[RPBE + transition-state theory with r2SCAN vibrations] Cu3Al (Pmmn), 0.2 at.% excess Al, with the a axis shorter than b (remark: the same calculation in r2SCAN missed its lab check on diffusion in compounds; leaves out a mechanism that could be faster; a lower path may exist): Ea(Cu, ∥ c, 300 °C) for net transport, non-tracer = 1.55 eV, base-10 logarithm of the net-transport diffusion coefficient of copper along [001], as distinct from its tracer value, in cm²/s at 100 °C = -22.7, base-10 logarithm of the net-transport diffusion coefficient of copper along [001], as distinct from its tracer value, in cm²/s at 300 °C = -15.5, base-10 logarithm of the net-transport diffusion coefficient of copper along [001], as distinct from its tracer value, in cm²/s at 400 °C = -13.4
[RPBE + transition-state theory with r2SCAN vibrations] CuAl (C2/m), no deviation from stoichiometry, 125° between the a and c axes (remark: the same calculation in r2SCAN missed its lab check on diffusion in compounds; leaves out a mechanism that could be faster; a lower path may exist): Arrhenius activation energy of the a-axis net-transport diffusion coefficient (not the tracer one) of Cu at 300 °C = 1.46 eV, log10 D_Cu (cm²/s) at 100 °C, ∥ a, net transport, not tracer = -20.7, log10 D_Cu (cm²/s) at 300 °C, ∥ a, net transport, not tracer = -13.7, log10 D_Cu (cm²/s) at 400 °C, ∥ a, net transport, not tracer = -11.8